1. C on N's site in a stack of monoclinic HfO2(010) between TiN(001) electrodes with 3.7 more O per nm², in the electrode's outer plane at interface 1, at a site bonded to 5 Ti, 9.4×10¹³ per cm²: hybrid DFT (HSE06) (remark: one site in one model; only its sign was checked against measurements) change in n-type Schottky barrier height, ΔSBH_n (positive with rising EWF) 0.00 eV
2. La_Si in an amorphous-SiO2 stack between Mo(110) electrodes carrying 1.8×10¹⁴ additional O per cm², 4-fold O-coordinated site in a-SiO2, 3.9 Å from the electrode's outermost plane at interface 1, 8.9×10¹³ cm⁻²: hybrid DFT (HSE06) (remark: one site in one model; the defect moves or rebonds away from this site; includes a wider rearrangement of the stack; only its sign was checked against measurements) change in n-type Schottky barrier height, ΔSBH_n (positive with rising EWF) 0.54 eV
3. La_Si in an amorphous-SiO2 stack between Ru(0001) electrodes carrying 1.1×10¹⁴ additional O per cm², z = 2.8 Å from the electrode's outer plane, interface 1, 4 O coordination, 10.5×10¹³ cm⁻²: hybrid DFT (HSE06) (remark: one site in one model; includes another atom's leaving its site; run without spin; only its sign was checked against measurements) change in n-type Schottky barrier height, ΔSBH_n (positive with rising EWF) 0.34 eV
4. C on O's site in a stack of amorphous HfO2 between Pt(111) electrodes, d = 1.2 Å from the electrode's outermost plane, interface 1, 2 Hf + 1 Pt coordination, 9.9×10¹³ cm^-2: DFT (PBEsol) (remark: one site in one model; the defect moves or rebonds away from this site; includes another atom's leaving its site; includes a wider rearrangement of the stack; only its sign was checked against measurements) change in n-type Schottky barrier height, ΔSBH_n (positive with rising EWF) 0.06 eV
5. Al on Ti's site in a stack of monoclinic ZrO2(010) between TiN(001) electrodes, outermost electrode layer at interface 1, site coordinated by 5 N + 1 O, 9.2×10¹³ cm⁻²: DFT (PBEsol) (remark: one site in one model; the oxide holds a little charge at the Fermi level; only its sign was checked against measurements) change in n-type Schottky barrier height, ΔSBH_n (positive with rising EWF) 0.01 eV
6. O on N's site in a stack of orthorhombic Hf0.5Zr0.5O2 between TiN(111) electrodes with 5.6 more O per nm², N = 6.3×10¹³ cm⁻², inside the electrode at 3.5 Å from interface 1, first shell of 6 Ti: LAK (remark: one site in one model; the oxide holds a little charge at the Fermi level; only its sign was checked against measurements) change in n-type Schottky barrier height, ΔSBH_n (positive with rising EWF) -0.01 eV
7. Al on Ta's site in a stack of amorphous HfO2 between TaN(001) electrodes, in the electrode's outer plane at interface 1, at a site bonded to 5 N + 1 O, 8.0×10¹³ per cm²: hybrid DFT (HSE06) (remark: one site in one model; only its sign was checked against measurements) change in n-type Schottky barrier height, ΔSBH_n (positive with rising EWF) -0.05 eV
8. substitutional Al on the Hf site in the W(001)/orthorhombic Hf0.5Zr0.5O2/W(001) stack, in Hf0.5Zr0.5O2 (orthorhombic), d = 3.1 Å from the electrode surface plane at interface 1, site coordinated to 6 O, 7.5×10¹³ defects per cm²: DFT (PBEsol) (remark: one site in one model; another form of the defect shifts it differently; the oxide holds a little charge at the Fermi level; only its sign was checked against measurements) change in n-type Schottky barrier height, ΔSBH_n (positive with rising EWF) -0.02 eV